Calculated properties

Sc3Hf3NbN8 (scandium hafnium niobium nitride) (No. 166) / r2SCAN / mean Bader effective charge Q_B of Sc 1.84 e / mean Bader effective charge Q_B of Hf 2.26 e / mean Bader effective charge Q_B of Nb 2.32 e / mean Bader effective charge Q_B of N -1.83 e
Sr2Zn3Al4Si (strontium zinc aluminum silicide) (No. 115) / r2SCAN / mean Bader effective charge Q_B of Sr 1.33 e / mean Bader effective charge Q_B of Zn -1.25 e / mean Bader effective charge Q_B of Al 0.71 e / mean Bader effective charge Q_B of Si -1.78 e
intermetallic Sr3Ni2Zn9 (No. 71) / r2SCAN / mean Bader effective charge Q_B of Sr 1.33 e / mean Bader effective charge Q_B of Ni -0.48 e / mean Bader effective charge Q_B of Zn -0.34 e
C8H18N2NiS2 (Pc) / r²SCAN+rVV10 / mean Bader effective charge Q_B of N -1.04 e / mean Bader effective charge Q_B of H 0.04 e / mean Bader effective charge Q_B of Ni 0.67 e / mean Bader effective charge Q_B of C 0.19 e / mean Bader effective charge Q_B of S -0.42 e
intermetallic MgZn11Al (No. 12) / r2SCAN / mean Bader effective charge Q_B of Mg 1.62 e / mean Bader effective charge Q_B of Zn -0.24 e / mean Bader effective charge Q_B of Al 0.99 e
intermetallic YNiZn4 (No. 187) / r2SCAN / mean Bader effective charge Q_B of Y 1.66 e / mean Bader effective charge Q_B of Ni -0.63 e / mean Bader effective charge Q_B of Zn -0.26 e
Tl3As2Br9 (No. 8) / r²SCAN+rVV10 / mean Bader effective charge Q_B of Tl 0.76 e / mean Bader effective charge Q_B of As 1.04 e / mean Bader effective charge Q_B of Br -0.48 e
intermetallic Zr2MnZn (No. 123) / r2SCAN / mean Bader effective charge Q_B of Zr 1.05 e / mean Bader effective charge Q_B of Mn -0.94 e / mean Bader effective charge Q_B of Zn -1.16 e